harmonic transition-state theory on RPBE//rev-vdW-DF2 gives CH3OH* dissociation to CH3O* and H* on the Mo(110) surface at a Cp precoverage of 2.3 nm⁻² (periodic surface cell of 1.75 square nanometres) (remark: the barrier may be too high, as the path starts above the reactants' lowest state; any barrier to entering the layer is left out) a log10 of the reaction probability per collision from the gas (300 °C, if the layer doesn't block it) of -7.5. a collision-limit estimate on ωB97M-V//PBE0-D3(BJ) predicts that the gas-phase reaction CH2Cl2 → CH2Cl + Cl (remark: not checked against measurements) has a log10 of an upper bound on the high-pressure rate constant in s⁻¹ (200 °C) of -19.3, a log10 of an upper bound on the high-pressure rate constant in s⁻¹ (300 °C) of -12.9 and a log10 of an upper bound on the high-pressure rate constant in s⁻¹ (400 °C) of -8.3. PBEsol gives a cluster of 5 molybdenum atoms on an octahedrally coordinated (1T) PtSe2 monolayer (prior to any reaction with the substrate) (remark: the same calculation in r2SCAN+rVV10 missed its lab check; rests on an intact structure that is metastable against reacting with the surface; the flat form isn't level) an energy of the heaped or upright form less the flat-lying form of -1.12 eV. RPBE//rev-vdW-DF2 gives the reaction Ni(iPr-amd)2(g) + 4 SiH2I2(g) → NiSi2(s) + 2 CH3CH(CH3)NC(CH3)NC(CH3)CH3(g) + 2 SiI4(g) + 5 H2(g) (iPr-amd: N,N'-diisopropylacetamidinate) (remark: this method missed its lab check, putting depositions too far uphill) an electronic reaction energy of -0.61 eV, a reaction free energy with each gas at 1 bar (200 °C) of -3.34 eV, a reaction free energy with each gas at 1 bar (300 °C) of -3.82 eV and a reaction free energy with each gas at 1 bar (400 °C) of -4.30 eV. r2SCAN-D4/SMD//B3LYP-D4 with no outer waters and a literature proton hydration energy predicts that the ligand exchange [VO2Cl(OH)]⁻ + H⁺ + Cl⁻ → [VO2Cl2]⁻ + H2O in water (remark: not checked against measurements, and ωB97M-V/SMD's mean absolute error on binding constants is 8.1 log units) has a log10 of the equilibrium constant at 25 °C of 6.5. r2SCAN+rVV10 gives a surface Si atom (bonded to 3 Si, and to O of the adsorbate; 0.3 Å below the adsorbate-free surface's top heavy atom) beside intact adsorbed AlMe2(OiPr) on pristine p(2×2)-reconstructed Si(100) with buckled dimers (adsorbed at an areal density of 0.85/nm²) (remark: at best metastable, as a reacted form is lower) a shortest bond length Si-Si of 2.37 Å, a longest bond length Si-Si of 2.41 Å and a bond length Si-O (to the adsorbate) of 1.75 Å. r2SCAN+rVV10 gives a neutral Pb atom on Si's site in hydrogen-terminated Si(001)-2×1 surface with an in-plane strain of −3.0% (computational cell spanning 2.22 nm^2) (remark: its k-points omit Γ, so the gap may be too wide) a highest occupied level of the slab (with Pb in the third atomic layer (between the dimer rows), relative to vacuum) of -4.86 eV, a lowest unoccupied level of the slab (with Pb in the third atomic layer (between the dimer rows), relative to vacuum) of -3.74 eV, a highest occupied level of the slab (with Pb in the third atomic layer (under a dimer row), relative to vacuum) of -4.88 eV and a lowest unoccupied level of the slab (with Pb in the third atomic layer (under a dimer row), relative to vacuum) of -3.77 eV. HSE06 predicts that defect complex of an oxygen vacancy and an added nitrogen atom near the a-SiO2/a-InGaZnO4 heterointerface (model 2) (1.2 angstroms inside the InGaZnO4 (amorphous) from interface 1) (remark: one site in one model; a metastable level; an unsure charge correction; this method missed its lab check) has a transition level above valence band of amorphous InGaZnO4 (+3/+2) of 1.16 eV. r2SCAN+rVV10 gives F adsorbed on clean Al(111), coverage 1.2 nm⁻² (in-plane supercell area: 0.83 nm2) (remark: this method missed its lab check on level shifts) a work function of 4.76 eV and a change in work function from the unmodified surface of 0.57 eV. ωB97X-D3(BJ) predicts that the TaBr5···HCOOH precursor complex on the gas-phase protolysis pathway to Ta(HCOO)Br4 + HBr (in the singlet electronic state) has a H-Br distance (bond that the reaction forms) of 2.23 Å and a H-Br Mayer bond order (bond that the reaction forms) of 0.13. ωB97X-D3(BJ) gives the gas-phase reaction Ga(C2H5)3 + HCOOH → Ga(C2H5)2(HCOO) + C2H6 a Ga-C distance (reacting bond in the first reactant) of 1.98 Å, a Ga-C Mayer bond order (reacting bond in the first reactant) of 1.01, a Hirshfeld charge on the Ga in the first reactant of 0.50 e, a H-O distance (reacting bond in the second reactant) of 0.97 Å and a H-O Mayer bond order (reacting bond in the second reactant) of 0.95. ωB97M-V//ωB97X-D3(BJ) gives the gas-phase dissociative ionization e⁻ + SeH(OEt) → SeH⁺ + OEt + 2 e⁻ (remark: not checked against measurements; a structure keeps a stray imaginary mode) a thermochemical threshold energy at 0 K of 11.84 eV. HSE06 predicts that V_N near the Si2N2O/Si(001) interface (site in the amorphous Si2N2O film, 1.7 Å off interface 2, CN = 3 (Si)) (remark: one site in one model; shallow levels aren't counted; a nearby site is lower; a lower state of another sort isn't counted) has a stable charge with the Fermi level at the VBM of Si of 1 e and a stable charge with the Fermi level at the CBM of Si of -1 e. B2GP-PLYP-D3(BJ)//ωB97X-D3(BJ) predicts that the gas-phase dissociation Mo(EtCp)2H2 → Mo(EtCp)H2 + EtCp (remark: not checked against measurements) has a bond dissociation energy at 0 K of 5.50 eV. harmonic transition-state theory on r2SCAN+rVV10//rev-vdW-DF2 gives the reaction CH2* → CH* + H* on Ir(111) precovered with 5.8 I per nm² (1.03 nm² cell) (remark: the same calculation in rev-vdW-DF2 missed its lab check on clean surfaces' barriers; an adsorbed state may be short-lived; the saddle is mainly another motion than the bond's breaking) a log10 of the forward rate constant in s⁻¹ (200 °C) of 12.3, a log10 of the forward rate constant in s⁻¹ (300 °C) of 12.5 and a log10 of the forward rate constant in s⁻¹ (400 °C) of 12.5. HSE06-D3(BJ)//r2SCAN+rVV10 predicts that the reaction [CH2O3S]H* + RuO4 → [CH2O3S]ORuO2(OH)* at a full inhibitor layer of methanesulfonic acid (bound by MeSO3H + OH* → CH3SO3* + H2O; 3.4 per nm²), less one molecule per cell, on amorphous SiO2 with 4.1 OH per nm² (1.45 nm² cell) (remark: not checked against measurements; an unconfirmed saddle; one patch of a glass that a learned potential made; the slab has a lower form) has a transition-state energy (relative to the separated reactants) of 0.83 eV and an activation barrier (from the adsorbed state) of 1.47 eV. LC-ωPBE-D3(BJ)/SMD//B3LYP-D4 with no outer waters predicts that the aqueous conversion of [RuO(O2)(OH)2(H2O)] (trigonal bipyramidal, triplet, ligand bound by 1 O) to [RuO(HO2)(OH)3] (trigonal bipyramidal, singlet, ligand bound by 1 O, protonated at O) (balanced by liquid water; ligand, in any protonation state: peroxide) (remark: not checked against measurements; a ligand is largely a radical, so the oxidation state is only formal) has a standard Gibbs energy change at 25 °C of 30.7 kJ/mol. r2SCAN+rVV10 predicts that a vacancy of O at the 180° domain wall on (010) in polar orthorhombic (Pca21) ZrO2 (with the tetragonal pattern reversed and the polar layers in register, which is locally Pbca, charge +2, defect at (0.25, 0.75, 0.25) of the non-polar parent's cell, 3-fold O site, one defect per 54 Å² of wall, wall moving with oxygen crossing the cation plane) (remark: not checked against measurements; uncorrected for its images' field, which can attract the wall) has a barrier for the wall to step through the defect (easier direction) of 0.881 eV, a barrier for the wall to step through the defect (harder direction) of 0.985 eV, a highest overall climb for the wall to pass the defect (easier direction) of 1.058 eV and a highest overall climb for the wall to pass the defect (harder direction) of 1.058 eV. harmonic transition-state theory on rev-vdW-DF2 gives the cleavage of adsorbed SiH3OCH(CH3)2 into adsorbed SiH2OCH(CH3)2 and one H adatom on the Si-terminated (021) face of TiSi2 in the C49 structure (lattice constants ordered a < c < b) (remark: this method missed its lab check on barriers; the barrier may be too low, as DFT didn't follow the whole path) a log10 of the forward rate constant in s⁻¹ (200 °C) of 11.2, a log10 of the forward rate constant in s⁻¹ (300 °C) of 11.4, a log10 of the forward rate constant in s⁻¹ (400 °C) of 11.5, a log10 of the backward rate constant in s⁻¹ (300 °C, per site at unit coverages) of 3.1 and a log10 of the reaction probability per collision from the gas (300 °C) of -1.2. RPBE//rev-vdW-DF2 predicts that N2H4 adsorbed on Ru(0001) precovered with 1.9 (Cp) per nm² (1.59 nm² cell) (remark: the same calculation in rev-vdW-DF2 missed its lab check on clean surfaces; the clean surface's cell may differ in width) has a change in adsorption energy from the clean surface (positive if weaker) of 0.67 eV. r2SCAN + T-matrix and Boltzmann transport predicts that fluorine substituting for arsenic in cubic BAs (charge state +1, 1 unpaired electron, off-center F, free-carrier scattering neglected, defect concentration 1×10²⁰ cm⁻³) (remark: this method missed its lab check on dopants that give free carriers; leaves out scattering by the defect's spin or reorientation) has a lattice thermal conductivity at 200 K of 124 W/(m K), a lattice thermal conductivity at 400 K of 77.0 W/(m K) and a lattice thermal conductivity at 600 K of 61.9 W/(m K). r2SCAN with a full core hole gives an O atom (of a hydroxyl; neighbours Ga at 1.88 Å (which has 4 O), Zn at 2.06 Å (5 O); H at 0.992 Å; 0.99 Å from the defect) at interstitial H (charge +1; as a hydroxyl; nearest metals Zn at 2.3 Å, Ga at 2.4 Å, Zn at 2.8 Å, In at 3.0 Å and Ga at 3.1 Å) in InGaZnO4 in the amorphous phase (spectrum broadened by 1 eV, photon energies calibrated using the experimental ZnO peak) (remark: not checked against measurements; a learned potential made the glass; the structure isn't a minimum in HSE06; includes a lasting rearrangement of the glass) a peak cross-section of the O K-edge absorption (1st of 3 peaks) of 0.95 Mb, a peak cross-section of the O K-edge absorption (2nd of 3 peaks) of 1.43 Mb and a peak cross-section of the O K-edge absorption (3rd of 3 peaks) of 1.17 Mb. r2SCAN gives an In atom (bonded to 6 O; 2.62 Å from the defect) at interstitial H (charge +1; as a hydroxyl; nearest metals In at 2.6 Å, In at 2.6 Å, In at 2.8 Å, In at 2.8 Å and In at 3.5 Å) in In2O3 in the amorphous phase (remark: such values missed their lab check, which had only other elements; a learned potential made the glass; the sign means little, as η is near 1) a quadrupole coupling C_Q of ¹¹⁵In of 129 MHz and a field-gradient asymmetry η of 0.95. optB88-vdW//rev-vdW-DF2 gives Ni(dmap)2 adsorbed on Al/Ni-terminated NiAl(110) (dmap: 1-dimethylamino-2-propoxide) (remark: the same calculation in rev-vdW-DF2 missed its lab check on binding energies) a harmonic free energy of adsorption at 10 Pa (200 °C) of -0.96 eV, a harmonic free energy of adsorption at 10 Pa (300 °C) of -0.69 eV and a harmonic free energy of adsorption at 10 Pa (400 °C) of -0.41 eV. ωB97M-V/SMD//B3LYP-D4 gives the aqueous cleavage of the Si-O bond of Si(CH3)(OH)2-OSi(OH)3 (a cluster model of a low-k organosilicate) by HF with H3O⁺ (3 further explicit waters, etchant at 1 mol/L, its parts already together, associative path) (remark: this method missed its lab check) a Gibbs energy of the fourth transition state relative to the separated reactants (Si-O breaks, 25 °C) of 39.8 kJ/mol and a Gibbs energy of the product complex relative to the separated reactants (25 °C) of 10.1 kJ/mol. DD-PBE0 on HSE06 geometries predicts that iron at an interstitial site in m-HfO2 (charge +2, spin 2, about Ci symmetry, nucleus: Hf with 7 O at 2.03 to 2.24 Å, 3.79 Å from the atom with the most spin, mean of 2 alike) has a net spin on the atom (in its Voronoi cell) of 0.004 electrons. r2SCAN predicts that zinc blende GaN with Ca on 8.33% of the cation sites and Ti on 8.33% of the cation sites (stress-free, one quasi-random Ga40Ca4Ti4N48 cell) (remark: the same calculation in HSE06 missed its lab check) has a calculated band gap (counting any defect levels) of 1.9 eV. r2SCAN + T-matrix and Boltzmann transport predicts that barium substituting for silicon in 4H-SiC (4H, Si(k) site, q = -2, defect concentration 1×10²⁰ cm⁻³, free-carrier scattering neglected, directionally averaged) (remark: this method missed its lab check on dopants that give free carriers; the defect's scattering is probably a little low) has a lattice thermal conductivity at 300 K (with only the defect's force-constant change) of 180 W/(m K). CCSD(T)//PBE0-D3(BJ) predicts that the gas-phase reaction ZrF2(OH)2 → ZrF(OH)2 + F (remark: not checked against measurements) has a bond dissociation enthalpy at 298 K of 646.4 kJ/mol. ωB97M-V//ωB97X-D3(BJ) predicts that the gas-phase dissociative ionization e⁻ + Ga(OMe)2 → Ga(OMe)⁺ + OCH3 + 2 e⁻ (remark: not checked against measurements; unsure, as CCSD(T) disagrees) has a thermochemical threshold energy at 0 K of 10.30 eV. detailed balance with unit sticking on r2SCAN+rVV10//rev-vdW-DF2 gives AlHF2 adsorbed on the Al-terminated RuAl(100) surface (remark: the same calculation in rev-vdW-DF2 missed its lab check on binding energies) a log10 of the desorption rate constant in s⁻¹ (200 °C) of -10.8, a log10 of the desorption rate constant in s⁻¹ (300 °C) of -5.9 and a log10 of the desorption rate constant in s⁻¹ (400 °C) of -2.4. HSE06 on r2SCAN+rVV10 geometries gives Y-doped layered hexagonal AlN (8.33% of cation sites, layers held flat) (relaxed lattice parameters and positions (zero stress), one Al44Y4N48 SQS, no configurational averaging) (remark: this method missed its lab check) a calculated band gap (counting any defect levels) of 4.1 eV.